According to DFT-LDA, Y,Gd-codoped t-ZrO2 (P42/nmc) with 3.12% Y and 3.12% Gd on the cation sublattice and 1.56% of O sites vacant for charge compensation (fully relaxed, single Zr30YGdO63 SQS) (remark: the same calculation in r2SCAN+rVV10 missed its lab check) has a mean static k value at fixed strain of 35.9, a lowest principal low-frequency permittivity at constant strain, electronic plus ionic of 23.6, an intermediate principal component of the static permittivity tensor (clamped) of 40.3 and a highest principal static relative permittivity at constant strain of 43.8.
At the r2SCAN meta-GGA level, a Ga atom (bonded to 5 O; to 6 O without the defect; 3.43 Å from the defect) at interstitial H (charge +1; as a hydroxyl; nearest metals Ga at 2.3 Å, Ga at 2.4 Å, Ga at 2.7 Å, Ga at 2.9 Å and Ga at 3.0 Å) in amorphous Ga-Zn oxide (Ga:Zn = 5:1) (remark: such values missed their lab check; a learned potential made the glass) shows a ⁷¹Ga NMR quadrupolar coupling parameter C_Q of 17.2 MHz and an EFG asymmetry parameter η of 0.45.
According to r2SCAN+rVV10, one CH4 molecule on free-standing monolayer h-BN with a triangular 16-atom hole (ten B and six N) whose 12 rim atoms are replaced by O (upper-side physisorption minimum, relaxed defect with inequivalent faces (one labelled upper)) has a height of its centre of mass above the sheet's mid-plane of 3.30 Å, a centre-of-mass distance from the centre of the defect measured parallel to the sheet of 5.30 angstrom, a net charge of the molecule from Bader analysis of 0.00 e, a shortest contact distance d_min from H in the molecule to B in the sheet of 3.01 angstrom, a shortest contact distance d_min from C in the molecule to B in the sheet of 3.47 angstrom and a shortest contact distance d_min from C in the molecule to N in the sheet of 3.37 angstrom.
According to r2SCAN ΔSCF on r2SCAN+rVV10 geometries, a C atom (in CO; bonded to O, and to Pt of the surface) of reacted Mo(CO)6 (split into C5MoO5 (on Pt) and CO (on Pt)) on adsorbate-free Pt(111) (surface coverage 0.94 nm⁻²) (remark: not checked against measurements; other products may be lower) has a C 1s core-level shift (work function of the adsorbate-free surface added) with respect to C bound to O and Mo in gaseous molybdenum hexacarbonyl of -0.97 eV, an initial-state part of the C 1s shift (relative to C bonded to O and Mo in gaseous hexacarbonylmolybdenum, after adding the adsorbate-free surface's work function) of 1.36 eV and a final-state (screening) part of the C 1s shift (relative to C bonded to O and Mo in gaseous hexacarbonylmolybdenum, after adding the adsorbate-free surface's work function) of -2.33 eV.
At the HSE06 on r2SCAN geometries level, an O atom (bonded to 1 Ga and 3 Zn; 3.49 Å from the defect) at interstitial H (charge +1; as a hydroxyl; nearest metals Zn at 2.4 Å, Zn at 2.5 Å, Zn at 2.6 Å, Zn at 3.2 Å and Zn at 3.2 Å) in amorphous gallium-zinc oxide (1:2 Ga:Zn) (remark: such values missed their lab check; a learned potential made the glass) shows a nuclear quadrupole coupling constant C_Q of ¹⁷O of 3.16 MHz.
At the HISS level, indium on the arsenic site near the HfO2/indium-terminated InAs(001) interface (5.0 Å into the InAs from interface 2, the lower cation-terminated (001) face of InAs against HfO2, at a site bonded to 4 In) (remark: one site in one model; one charge is only metastable; includes a wider rearrangement of the stack; the same calculation in HSE06 missed its lab check) shows a trap energy E_T − E_V for the +3/+2 transition, with respect to the InAs valence band of -0.06 eV.
At the DD-r2SCAN level, the iron-gold pair (Fe(i)–Au(Si)) in diamond cubic elemental silicon (most stable geometry for each charge state) (remark: the spin is unsure) shows a relaxation volume ΔV_rel of the -1 charge state, Fermi energy at the valence band edge of 7.7 Å3, a defect relaxation volume in charge state -1 at E_F = E_CBM of 10.4 Å3, a minimum dE_f/dε over defect orientations for biaxial tensile strain in the (001) plane, q = -1, E_F at the VBM of -68 meV/%, a largest (most positive) strain derivative of the formation energy among defect orientations, (001) biaxial tension, charge state -1, Fermi level at the valence band maximum of -44 meV/%, a strain sensitivity of the defect formation energy under [110] uniaxial tensile stress, signed minimum over orientations (q = -1, Fermi level at VBM) of -44 meV/% and a maximum strain derivative of the defect formation energy over orientations, uniaxial tension along [110], charge state -1, Fermi level at the VBM of 3 meV/%.
At the HSE06 on r2SCAN geometries level, an O atom (bonded to 2 In and 2 Zn; 2.85 Å from the defect) at an O vacancy holding one H (charge -1; as H on metal; the missing O was bonded to 4 Zn; nearest metals Zn at 1.8 Å, Zn at 1.8 Å, Zn at 2.0 Å, Zn at 2.1 Å and Zn at 2.9 Å) in amorphous In-Zn oxide (In:Zn = 1:2) (remark: such values missed their lab check; a learned potential made the glass; it may ionize in a larger cell; metals trap two of the electrons, and in HSE06 such forms are almost never as stable as charge +1) shows a nuclear quadrupole coupling constant C_Q of ¹⁷O of -2.08 MHz.
At the r2SCAN+rVV10 level, the band of the symmetric N-H stretch of hydrogen-bonded NH2 bonded to Si (one mode per cell) at the reacting site after the step N-H* + MoF6 → N-MoF5* + HF on β-Si3N4(0001) (NH2: 6.0 nm⁻², NH: 6.0 nm⁻²) (A_cell = 1.5 nm²) (remark: other bonds also changed, which the equation doesn't show; the product may have lower forms) shows a hydrogen bond length H···F or H···N of 2.38 angstrom.
According to r2SCAN meta-GGA, Gd-doped tetragonal (P42/nmc) Hf0.75Zr0.25O2 with Gd on 12.5% of cation sites and compensating vacancies on 3.12% of O sites (fully relaxed, single Hf21Zr7Gd4O62 SQS) (remark: the same calculation in r2SCAN+rVV10 missed its lab check; the tetragonal cell has distorted in this method; nearer to cubic than to tetragonal) has a total energy difference with respect to the polar Pca2_1 polymorph of -2.6 meV per formula unit.
At the r2SCAN+rVV10 level, a polar Pca2_1 HfO2(001) slab between the (110) faces of two molybdenum electrodes shorted together (8 cation planes thick, bcc Mo strained to fit the film, abrupt single-domain model, polarization counted from cubic fluorite, with 1/2 O removed for each outermost cation at its top interface, polarized away from the top interface) (remark: not checked against measurements) shows a change in electron barrier height at the top interface relative to the stoichiometric interface of -0.23 eV.
At the r2SCAN on r2SCAN+rVV10 geometries level, a C atom (in C5H13AlO; bonded to 3 H and Al; one of 2 alike) of reacted AlMe2(OiPr) (turned into C5H14AlO2 (with OH from the slab, on Si)) on Si0.5Ge0.5(100), with OH on each dimer's Si and H on its Ge, on alternate sides of the row (coverage 0.82 per nm²) (remark: one random arrangement of the alloy; other products may be lower) shows a Bader atomic charge q(C) in the electronic ground state of -0.70 e, a QTAIM charge of C in the presence of the core hole, including the hole's charge of -1.34 e, an adsorbate Bader electron gain in the core-hole state (overstates charge transfer) of 0.12 and a CLS_max − CLS_min for C 1s over like atoms (initial state) of 0.32 eV.